## trigonal TaNb₃Co₈ in P3m1, No. 156, neutral point defect V_Co (site 2 of 4), cell size N_atoms = 36
GGA-PBEsol results
near-Fermi-level density of states (DOS, window half-width ≈ 0.4 eV): 1.417 states/eV per atom
spin polarization near E_F: -6.20 %
total spin moment m_s of the cell: 4.367 Bohr magnetons
largest local magnetic moment (spin contribution): 0.686 Bohr magnetons

## Mo7Ag in P4/mmm, neutral B interstitial, 32-atom cell
r2SCAN+SOC results
near-Fermi-level density of states (DOS, window half-width ≈ 0.4 eV): 0.744 states/eV per atom

## tetragonal Sc₆InGa in P4/mmm, No. 123, neutral point defect V_Sc (next to 4 In and 8 Sc), cell size N_atoms = 32
GGA-PBEsol results
remark: doubtful: the average over energy may be far from the value at the Fermi level itself, and can even change the other way
near-Fermi-level density of states (DOS, window half-width ≈ 0.4 eV): 1.315 states/eV per atom

## TiNb2 in I4/mmm, neutral Ti vacancy, 27-atom cell
r²SCAN results
near-Fermi-level density of states (DOS, window half-width ≈ 0.4 eV): 1.404 states/eV per atom

## Hf2Ge in I4/mcm, Ti substituting for Hf, 1 in 16
r²SCAN results
near-Fermi-level density of states (DOS, window half-width ≈ 0.4 eV): 0.401 states/eV per atom

## cubic V₂Pd in Fd3̄m, No. 227, neutral point defect Hᵢ, cell size N_atoms = 24
GGA-PBEsol results
near-Fermi-level density of states (DOS, window half-width ≈ 0.4 eV): 0.911 states/eV per atom

## tetragonal TiNbWAl₅ in P4/mmm, No. 123
HSE results
near-Fermi-level density of states (DOS, window half-width ≈ 0.4 eV): 0.384 states/eV per atom

## trigonal LaCoZn in P31m, No. 157
OFR2 results
near-Fermi-level density of states (DOS, window half-width ≈ 0.4 eV): 0.788 states/eV per atom

## rhombohedral La₈Bi₄SbTe₃ in R3̄m, No. 166, neutral point defect V_Te, cell size N_atoms = 32
r²SCAN results
near-Fermi-level density of states (DOS, window half-width ≈ 0.4 eV): 0.485 states/eV per atom

## WNi3 in Pm-3n, Pt substituting for Ni, 16.7% Pt
r2SCAN+rVV10 results
near-Fermi-level density of states (DOS, window half-width ≈ 0.4 eV): 0.377 states/eV per atom

## monoclinic CoTaNbSe₆ in Cm, No. 8
rev-vdW-DF2 results
near-Fermi-level density of states (DOS, window half-width ≈ 0.4 eV): 0.676 states/eV per atom

## trigonal Zr₈Al₄CN₃ in P3̄m1, No. 164, point defect F_N (site 2 of 2), substitution level 1/9
r2SCAN+D3(BJ)-ATM results
near-Fermi-level density of states (DOS, window half-width ≈ 0.4 eV): 0.401 states/eV per atom

## monoclinic Zr₃Nb₂N₅ in C2/m, No. 12
OFR2 results
near-Fermi-level density of states (DOS, window half-width ≈ 0.4 eV): 0.336 states/eV per atom

## BaNi2SnSb in P4/nmm, Mg substituting for Sn, 25% Mg
HSE results
near-Fermi-level density of states (DOS, window half-width ≈ 0.4 eV): 0.512 states/eV per atom

## monoclinic Ta₅Nb₅W₂ in C2/m, No. 12, point defect Zr_Ta (next to 6 Nb, 6 Ta and 2 W), substitution level 1/15
GGA-PBEsol results
near-Fermi-level density of states (DOS, window half-width ≈ 0.4 eV): 1.135 states/eV per atom

## Au9Ga2Bi in P6/mmm, Cd substituting for Ga, 1 in 6
r2SCAN+D3(BJ)-ATM results
near-Fermi-level density of states (DOS, window half-width ≈ 0.4 eV): 0.288 states/eV per atom

## orthorhombic AuAgCu₂ in Pmmm, No. 47, neutral point defect Cu_Ag, cell size N_atoms = 32
r²SCAN results
near-Fermi-level density of states (DOS, window half-width ≈ 0.4 eV): 0.264 states/eV per atom

## monoclinic LaNiAl in P2₁/c, No. 14, point defect Sn_Al, substitution level 1/8
MS-B86bl results
near-Fermi-level density of states (DOS, window half-width ≈ 0.4 eV): 0.583 states/eV per atom

## orthorhombic La₂Ir₃AgSb₄ in C222, No. 21
HISS results
near-Fermi-level density of states (DOS, window half-width ≈ 0.4 eV): 0.327 states/eV per atom

## tetragonal RuRh₄Al₅ in P4/mmm, No. 123, point defect Pd_Ru, substitution level 1/4
HSE03 results
near-Fermi-level density of states (DOS, window half-width ≈ 0.4 eV): 0.154 states/eV per atom

## tetragonal CoPd₈ in I4/mmm, No. 139
GGA-PBEsol results
near-Fermi-level density of states (DOS, window half-width ≈ 0.4 eV): 1.379 states/eV per atom
spin polarization near E_F: -38.85 %
largest local magnetic moment (spin contribution): 2.174 Bohr magnetons

## triclinic Si₂₇PC₄ in P1, No. 1, short dopant–dopant distance
GGA-PBEsol results
remark: doubtful: the cell isn't fully relaxed
near-Fermi-level density of states (DOS, window half-width ≈ 0.4 eV): 0.152 states/eV per atom
energy change ΔE on forming the pair from isolated defects: 0.589 eV

## tetragonal Fe₃Co₅ in P4mm, No. 99, point defect Mn_Fe (site 1 of 3), substitution level 1/12
r2SCAN+rVV10 results
near-Fermi-level density of states (DOS, window half-width ≈ 0.4 eV): 0.653 states/eV per atom
spin polarization near E_F: -58.19 %
total spin moment m_s of the cell: 72.19 Bohr magnetons
largest local magnetic moment (spin contribution): 3.420 Bohr magnetons

## rhombohedral La₃Ag₂Al₇ in R3̄m, No. 166
HSE results
near-Fermi-level density of states (DOS, window half-width ≈ 0.4 eV): 0.328 states/eV per atom